PBEsol on HSE06 geometries gives a C dopant on an Al site complexed with a Ca dopant on an Al site in α-aluminium oxide (R-3c) (charge +1, spin 1/2, about C1 symmetry, nucleus: Al with 6 O at 1.83 to 1.97 Å, 1.83 Å from the atom with the most spin) (remark: a lower, rearranged state exists; the isotropic part lacks core polarization) a ²⁷Al isotropic hyperfine coupling constant of -19.2 MHz and a ²⁷Al dipolar hyperfine coupling b (A_∥ = a_iso + 2b) of 0.66 MHz.